Within rev-vdW-DF2, Co(CH2CHCH2)(CO)3* → Co(CH2CHCH2)(CO)2* + CO* on I-precovered, Si-terminated CoSi2(111) (6.1 I/nm²) (1.49 nm² cell) (remark: this method missed its lab check on clean surfaces' barriers; the barrier may be far too high, as the path may not begin at the reactant's lowest pose; the layer rearranges into a higher form than its reference, and a lower one may exist; the search may have missed a lower arrangement of the layer; no saddle was found on the path) is found to have a peak energy of the proposed reaction pathway with respect to the adsorbed reactant of 0.87 eV and an E_max(proposed path) − E(gas-phase reactant) of 0.43 eV. Within optB88-vdW//rev-vdW-DF2, SiBr3I* dissociation to SiBr3* and I* on C54-phase TiSi2(131) with mixed Si/Ti termination (indexed with a < b < c) (remark: the same calculation in rev-vdW-DF2 missed its lab check; an adsorbate has partly split; it probably has a faster way to split; no saddle, as the path falls straight to the products; the top lies below the separated reactants or products) is found to have a peak energy of the proposed reaction pathway with respect to the adsorbed reactant of -0.08 eV.